AgSr₂ (Pnnm) by HISS -> bulk modulus B 17 GPa
Ag₃Br₃INa (P4/mmm) by SG4 -> bulk modulus B 39 GPa
IrNbZn (P-62m) by PET-OMat-S (machine-learned potential) -> bulk modulus B 193 GPa
NbO₄Y (Cmcm) by PBEsol -> bulk modulus B 61 GPa
CaMg3Sc2Ag6 (I4mm) by PBEsol -> bulk modulus B 68 GPa
BaIn₃Zn (I-4m2) by HISS -> bulk modulus B 43 GPa
Cd₇Sn₃ (C2/m) by PBEsol -> bulk modulus B 57 GPa
Fe₄NbSb₄V₃ (P-43m) by PET-OMat-S (machine-learned potential) -> bulk modulus B 135 GPa
HfPt₂S₆ (R-3) by rev-vdW-DF2 -> bulk modulus B 40 GPa
Au3Ag3Al2 (P-62m) by EAM (force field) -> bulk modulus B 98 GPa
Pb6S2TeSe3 (Cm) by PET-OMat-S (machine-learned potential) -> bulk modulus B 45 GPa
FeNb₉Ru₂ (C2/m) by r2SCAN -> bulk modulus B 209 GPa
AlCdIn₃O₈Zn (R3m) by Hartree-Fock (remark: doubtful: the cell is unstable against strain in DFT) -> bulk modulus B 171 GPa
half-Heusler CdLiP (F-43m) by PET-OMAD-S (machine-learned potential) -> bulk modulus B 59 GPa
BMg₂Pd₂Pt₄ (I4/mmm) by PET-OMAD-S (machine-learned potential) -> bulk modulus B 170 GPa
Li₂Lu₃NaS₆ (C2/m) by PET-OMat-S (machine-learned potential) -> bulk modulus B 52 GPa
ordered Ta₀.₅Nb₀.₅Mo (F-43m) by SevenNet-l3i5 (machine-learned potential) -> bulk modulus B 228 GPa
Al2In2PAsSb2 (Cm) by PBEsol -> bulk modulus B 56 GPa
Au2GaSb (R-3m) by PET-OMAD-S (machine-learned potential) (remark: doubtful: it relaxed to a cell whose proportions differ from the given one's by over 8%) -> bulk modulus B 102 GPa
CN₃TaTi₃ (P4mm) by PBEsol -> bulk modulus B 305 GPa
BCu₂InSe₄ (I-4) by PBEsol -> bulk modulus B 78 GPa
NbRuTa₂ (Fm-3m) by PBEsol -> bulk modulus B 240 GPa
CIn₂LaRu₂ (P4/mmm) by PET-OMAD-S (machine-learned potential) -> bulk modulus B 137 GPa
Nb4V2Cu3Au (Amm2) by PET-OMAD-S (machine-learned potential) -> bulk modulus B 172 GPa
Sc2Mn2CoNi3 (Fmmm) by PBEsol (remark: doubtful: it relaxed to a cell whose proportions differ from the given one's by over 8%) -> bulk modulus B 144 GPa
Ag₅Pt (P-6m2) by PET-MAD-S 1.6 (machine-learned potential) -> bulk modulus B 106 GPa
CdCN2 (I-42d) by PBEsol -> bulk modulus B 51 GPa
BeCu₂SSe₃Sn (P1) by SevenNet-0 (machine-learned potential) -> bulk modulus B 63 GPa
MoSiV₂ (Ama2) by PET-MAD-S 1.6 (machine-learned potential) -> bulk modulus B 217 GPa
Fe₂Mn₂NiPd (P2/m) by PBEsol (remark: doubtful) -> bulk modulus B 161 GPa
Pt₂ScSi₂ (C2/m) by MACE-MPA-0 (machine-learned potential) -> bulk modulus B 169 GPa
PdPtTa₂ (Cmmm) by HSE06 -> bulk modulus B 247 GPa